Computed values

| Compound | Case | Method | Remark | Smallest-magnitude principal value of the ²⁹Si hyperfine tensor [MHz] | ²⁹Si A-tensor principal component of second-largest magnitude [MHz] | ²⁹Si A-tensor eigenvalue of greatest magnitude [MHz] |
|---|---|---|---|---|---|---|
| 4H-silicon carbide | magnesium–phosphorus defect pair (Mg_Si–P_C), 4H polytype, charge 0, spin 1/2, on the quasi-cubic site of C and the quasi-cubic site of Si, about Cs symmetry, nucleus: Si with 3 C at 1.86 to 1.88 Å and 1 P at 2.15 Å, 5.21 Å from the atom with the most spin | hybrid DFT (HSE06) | the isotropic part lacks core polarization | -1.62 | -1.77 | -8.22 |